DFT results

formula	space group	case	theory	result
TiSiC2 (11-20)	No. 156	6.5 Å thick film	HSE06	electron affinity 2.99 eV
Zr6CN5	No. 164	neutral N monovacancy (VN) (site 2 of 3), relative to the pure elements, supercell of 36 atoms	PET-MAD-S 1.6 (machine-learned potential)	formation enthalpy 3.01 eV